First-principles data

| compound | case | theory | remark | result |
|---|---|---|---|---|
| amorphous oxide of In and Zn in the atomic ratio 1:2 | Zn atom (bonded to 4 O; 3.76 Å from the defect) at an O vacancy (charge +2; the missing O was bonded to 1 In and 3 Zn; nearest metals Zn at 1.8 Å, In at 2.5 Å, Zn at 2.5 Å, Zn at 2.6 Å and In at 3.3 Å) | r²SCAN | not checked against measurements; a learned potential made the glass; includes a lasting rearrangement of the glass; without the cell's charged background, about 0.2 eV higher per unit of positive charge; with the core hole its sign may differ | Zn 1s binding energy shift without final-state effects, relative to the Zn average in the defect-free film -0.31 eV; change in the atom's initial-state Zn 1s binding energy on introducing the defect -0.08 eV |
| amorphous oxide of Ga and Zn in the atomic ratio 1:5 | Zn atom (bonded to 4 O; 2.54 Å from the defect) at interstitial H (charge +1; as a hydroxyl; nearest metals Zn at 2.4 Å, Zn at 2.5 Å, Zn at 2.5 Å, Zn at 2.6 Å and Zn at 2.6 Å) | r²SCAN | not checked against measurements; a learned potential made the glass; without the cell's charged background, about 0.2 eV higher per unit of positive charge; with the core hole its sign may differ | Zn 1s binding energy shift without final-state effects, relative to the Zn average in the defect-free film -0.18 eV; change in the atom's initial-state Zn 1s binding energy on introducing the defect -0.03 eV |
| amorphous In-Ga-Zn oxide (In:Ga:Zn = 2:1:3) | Zn atom (neighbours O at 1.96, 1.97, 2.02 and 2.06 Å; nearest metal Zn at 2.67 Å), defect-free, quenched sample 3 | r²SCAN | not checked against measurements; a learned potential made the glass | Zn 1s binding energy shift without final-state effects, relative to the Zn average in the defect-free film 0.41 eV |
| amorphous oxide of Ga and Zn in the atomic ratio 1:2 | Zn atom (bonded to 4 O; 2.42 Å from the defect) at interstitial H (charge -1; as a hydroxyl; nearest metals Zn at 2.4 Å, Zn at 2.4 Å, Zn at 2.7 Å, Zn at 2.9 Å and Ga at 3.3 Å) | r²SCAN | not checked against measurements; a learned potential made the glass; metals trap two of the electrons, and in HSE06 such forms are almost never as stable as charge +1; includes a lasting rearrangement of the glass; without the cell's charged background, about 0.2 eV higher per unit of positive charge; with the core hole its sign may differ | Zn 1s binding energy shift without final-state effects, relative to the Zn average in the defect-free film -0.30 eV; change in the atom's initial-state Zn 1s binding energy on introducing the defect -0.23 eV |
| amorphous In-Zn oxide (In:Zn = 2:1) | Zn atom (bonded to 4 O; 2.52 Å from the defect) at interstitial H (charge -1; as H on metal; nearest metals In at 1.9 Å, In at 2.0 Å, Zn at 2.5 Å, Zn at 2.8 Å and In at 3.0 Å) | r²SCAN | not checked against measurements; a learned potential made the glass; usually not the lowest form at this charge; without the cell's charged background, about 0.2 eV higher per unit of positive charge; with the core hole its sign may differ | Zn 1s binding energy shift without final-state effects, relative to the Zn average in the defect-free film -0.22 eV; change in the atom's initial-state Zn 1s binding energy on introducing the defect -0.30 eV |
| amorphous oxide of In and Zn in the atomic ratio 1:5 | Zn atom (neighbours O at 1.85, 1.97, 2.05 and 2.29 Å; nearest metal Zn at 2.67 Å; 2.03 Å from the defect) at an O vacancy (charge +2; the missing O was bonded to 4 Zn; nearest metals Zn at 1.9 Å, Zn at 2.0 Å, Zn at 2.1 Å, Zn at 2.9 Å and Zn at 3.3 Å) | r²SCAN | not checked against measurements; a learned potential made the glass; without the cell's charged background, about 0.2 eV higher per unit of positive charge; with the core hole its sign may differ | Zn 1s binding energy shift without final-state effects, relative to the Zn average in the defect-free film 0.65 eV; change in the atom's initial-state Zn 1s binding energy on introducing the defect 0.75 eV |
| amorphous In-Zn oxide (In:Zn = 1:3) | Zn atom (bonded to 4 O; 3.21 Å from the defect) at an O vacancy holding one H (charge +1; as H on metal; the missing O was bonded to 1 In and 3 Zn; nearest metals Zn at 1.7 Å, Zn at 2.2 Å, In at 2.2 Å, Zn at 2.5 Å and Zn at 3.2 Å) | r²SCAN | not checked against measurements; a learned potential made the glass; without the cell's charged background, about 0.2 eV higher per unit of positive charge; with the core hole its sign may differ | Zn 1s binding energy shift without final-state effects, relative to the Zn average in the defect-free film 0.00 eV; change in the atom's initial-state Zn 1s binding energy on introducing the defect 0.04 eV |